DFT results

ZrTi2GeO8 (space group Cmm2); LDA; computed smallest direct gap 1.486 eV
orthorhombic AgAlSeS (space group I2$_1$2$_1$2$_1$, No. 24); GAM; harmonic average of the effective mass of holes over crystal directions 1.268 m_0; highest zone-center phonon frequency of the computed cell 397.0 cm^-1
WVS4 (space group P-3m1), Se substituting for S (site 1 of 4), 1 in 24; rVV10; density of states within about 0.4 eV of the Fermi energy 0.242 states/eV per atom; spin polarisation in the vicinity of the Fermi level -33.63 %; total spin magnetic moment of the cell 5.186 μ_B; maximum local spin moment 0.791 μ_B
Pb3SSeTe (space group C2/m, no. 12); LDA; harmonic average of the effective mass of holes over crystal directions 0.131 m_0